At the hybrid DFT (HSE06) level, CaWN2 [P-6m2] shows a theoretical energy gap of 0.40 eV.